Calculated properties

Task: estimate the r2SCAN meta-GGA result for recoil-free γ-ray resonance absorption by antimony-121 in Rh$_{2}$CuSb in Fm$\bar{3}$m.
Answer: Sb isomer shift relative to InSb 3.39 mm/s and e²qQ for Sb 0.00 mm/s